{"compound": "CoGe6Ni2", "space_group": "I4/mmm, #139", "method": "PBE", "density ρ [g/cm³]": 7.225, "avg. NN distance r_NN [Å]": 2.468, "lattice parameter along the a axis [Å]": 4.050, "c [Å]": 17.16, "mean radius of the first coordination shell around the germanium site [Å]": 2.668}
{"compound": "Nd2Se3", "space_group": "P-3m1, #164", "experimental value": "Nd2Se3 (I-43d): density 6.67 g/cm³", "method": "PBEsol", "density ρ [g/cm³]": 6.458, "avg. NN distance r_NN [Å]": 2.894, "lattice parameter along the a axis [Å]": 4.644, "c [Å]": 7.233, "mean radius of the first coordination shell around the selenium site [Å]": 2.994}
{"compound": "GePtSiZr", "space_group": "Pm, #6", "method": "PBEsol", "density ρ [g/cm³]": 9.499, "avg. NN distance r_NN [Å]": 2.573, "lattice parameter along the a axis [Å]": 6.294, "b-axis length [Å]": 3.123, "c [Å]": 6.883, "lattice parameter β (conventional cell) [°]": 90.29}
{"compound": "ordered In0.75Ga0.25As", "space_group": "Pm, #6", "method": "PBE", "density ρ [g/cm³]": 5.270, "avg. NN distance r_NN [Å]": 2.588, "lattice parameter along the a axis [Å]": 7.054, "b-axis length [Å]": 4.287, "c [Å]": 7.438, "lattice parameter β (conventional cell) [°]": 90.01}
{"compound": "Ba2O6PbTi", "space_group": "Fm-3m, #225", "method": "PBE", "density ρ [g/cm³]": 7.121, "avg. NN distance r_NN [Å]": 2.199, "lattice parameter along the a axis [Å]": 8.357, "mean bond length between the Pb site and its 6 nearest neighbours [Å]": 2.196}
{"compound": "NiTe", "space_group": "R-3m", "experimental value": "NiTe (imgreite, P63/mmc): density 8.47 g/cm³ (calculated from X-ray cell)", "method": "PBE+D3(BJ)", "density ρ [g/cm³]": 8.071, "avg. NN distance r_NN [Å]": 2.468, "lattice parameter along the a axis [Å]": 3.797, "c [Å]": 18.41, "mean bond length between the Ni site and its 6 nearest neighbours [Å]": 2.468}
{"compound": "LaO6SrTaZn", "space_group": "F-43m, #216", "method": "PBE", "density ρ [g/cm³]": 7.179, "avg. NN distance r_NN [Å]": 2.161, "lattice parameter along the a axis [Å]": 8.074, "mean bond length between the Ta site and its 6 nearest neighbours [Å]": 1.978}
{"compound": "LiNa2NbO4", "space_group": "P-6m2, #187", "method": "PBE", "density ρ [g/cm³]": 3.356, "avg. NN distance r_NN [Å]": 2.048, "lattice parameter along the a axis [Å]": 3.515, "c [Å]": 9.703, "mean bond length between the Nb site and its 5 nearest neighbours [Å]": 1.966}